Computed values

DFT-PBEsol run on orthorhombic Na1 Nb1 O6 W1 in Imma finished: mass density = 4.730 g cm⁻³, average nearest-neighbor distance = 1.962 Å, unit-cell edge length a = 7.293 Å, length of lattice vector b = 7.321 Å, c lattice constant = 10.41 Å, mean bond length between the Na site and its 18 nearest neighbours = 3.458 Å
DFT-PBE run on AgRuOS in R3m finished: mass density = 7.324 g cm⁻³, average nearest-neighbor distance = 2.319 Å, unit-cell edge length a = 3.136 Å, c lattice constant = 20.52 Å, mean bond length between the Ru site and its 6 nearest neighbours = 2.247 Å
DFT-PBEsol run on SrTiO3 in Amm2 finished: mass density = 5.144 g cm⁻³, average nearest-neighbor distance = 2.068 Å, unit-cell edge length a = 3.893 Å, length of lattice vector b = 5.514 Å, c lattice constant = 5.519 Å, minimum distance from Ti to any other atom = 1.901 Å; vs experiment: SrTiO3 (perovskite, Pm-3m): density = 5.12 g/cm³ (from unit-cell volume)
DFT-PBEsol run on cubic C4 Mo3 Ta1 in Pm-3m finished: mass density = 10.35 g cm⁻³, average nearest-neighbor distance = 2.180 Å, unit-cell edge length a = 4.360 Å, mean bond length between the Mo site and its 6 nearest neighbours = 2.180 Å
rev-vdW-DF2 run on rock-salt BN finished: mass density = 3.823 g cm⁻³, average nearest-neighbor distance = 1.753 Å, unit-cell edge length a = 3.507 Å, minimum distance from B to any other atom = 1.753 Å; vs experiment: BN (cubic, F-43m): density = 3.48 g/cm³ (theoretical full density)
DFT-PBEsol run on orthorhombic Ge3 O9 Ti1 Zr2 in Amm2 finished: mass density = 4.938 g cm⁻³, average nearest-neighbor distance = 1.910 Å, unit-cell edge length a = 3.913 Å, length of lattice vector b = 5.669 Å, c lattice constant = 17.95 Å, first-shell ⟨d⟩ at the Ge site = 2.265 Å
DFT-PBE run on MgGeN2 in P3m1 finished: mass density = 4.213 g cm⁻³, average nearest-neighbor distance = 1.892 Å, unit-cell edge length a = 3.243 Å, c lattice constant = 5.406 Å, first-shell ⟨d⟩ at the Ge site = 1.772 Å; vs experiment: MgGeN2 (Pna21): density = 4.41 g/cm³ (X-ray density, X-ray powder diffraction)
DFT (LDA) run on zinc-blende ZnSe in F-43m finished: mass density = 5.517 g cm⁻³, average nearest-neighbor distance = 2.416 Å, unit-cell edge length a = 5.581 Å, mean bond length between the Se site and its 4 nearest neighbours = 2.416 Å; vs experiment: density = 5.266 g/cm³ (cubic, 300 K), a = 5.669 Å (zincblende, 298 K)
DFT-PBEsol run on cubic O3 Pb1 Sr1 in Pm-3m finished: mass density = 7.562 g cm⁻³, average nearest-neighbor distance = 2.286 Å, unit-cell edge length a = 4.222 Å, mean bond length between the Pb site and its 6 nearest neighbours = 2.111 Å; vs experiment: O3 Pb1 Sr1 (orthorhombic distorted perovskite, Pnma): density = 7.79 g/cm³
DFT-PBE run on SrSm in R-3m finished: mass density = 4.196 g cm⁻³, average nearest-neighbor distance = 4.025 Å, unit-cell edge length a = 4.025 Å, c lattice constant = 20.14 Å, mean bond length between the Sr site and its 12 nearest neighbours = 4.054 Å
DFT-PBE run on zinc-blende AlAs, +1.2% strain applied along the [001] axis finished: mass density = 3.578 g cm⁻³, average nearest-neighbor distance = 2.486 Å, distance from arsenic to the closest atom in its first coordination shell = 2.486 Å, d_max from As to its first coordination shell = 2.486 Å, strain averaged over the two transverse directions = -0.377 %; vs experiment: unstrained AlAs (zincblende, F-43m): density = 3.76 g/cm³
DFT-PBE run on cubic MoC finished: mass density = 8.620 g cm⁻³, average nearest-neighbor distance = 2.183 Å, unit-cell edge length a = 4.365 Å, mean bond length between the Mo site and its 6 nearest neighbours = 2.183 Å; vs experiment: density = 9.15 g/cm³ (fcc), a = 4.27 Å (α, B1 type, phase in sintered diamond-Mo composite, X-ray diffraction)
DFT-PBEsol run on orthorhombic Na2 Pd3 Se4 in Fddd finished: mass density = 5.727 g cm⁻³, average nearest-neighbor distance = 2.594 Å, unit-cell edge length a = 6.556 Å, length of lattice vector b = 10.14 Å, c lattice constant = 23.77 Å, mean bond length between the Na site and its 17 nearest neighbours = 3.543 Å
DFT (r2SCAN) run on rock-salt HfN in Fm-3m, +1.5% biaxial strain in the (001) plane finished: mass density = 13.60 g cm⁻³, average nearest-neighbor distance = 2.242 Å, distance from hafnium to the closest atom in its first coordination shell = 2.242 Å, d_max from Hf to its first coordination shell = 2.289 Å, out-of-plane strain normal to (001) = -0.599 %; vs experiment: unstrained HfN (cubic, Fm-3m): density = 13.84 g/cm³ (theoretical)
DFT-PBE run on LaLuAl2O6 in R32 finished: mass density = 7.182 g cm⁻³, average nearest-neighbor distance = 1.996 Å, unit-cell edge length a = 5.350 Å, c lattice constant = 12.98 Å
DFT (r2SCAN) run on monoclinic Al2 Ga3 In1 Sb6 in Cm finished: mass density = 5.095 g cm⁻³, average nearest-neighbor distance = 2.673 Å, unit-cell edge length a = 22.78 Å, length of lattice vector b = 4.387 Å, c lattice constant = 7.230 Å, β (conventional cell) = 90.04 deg